{"formula": "+0.6%-strained Si with Ga concentration 1×10¹³ cm⁻³", "xc": "effective-mass theory with HSE06 parameters and dopant level", "remark": "the next with an even envelope", "separation from the next energy level [meV]": 32.6}